Simulation summary

Q: What does OFR2 give for Hg4Ag4Pd in I4/mmm (remark: doubtful: it includes the strain energy of another functional's geometry)?
A: The energy of mixing ΔE_mix (reference states: Hg4Ag5 and Hg4Pd5, both in space group I4/mmm) is -11.43 meV atom⁻¹.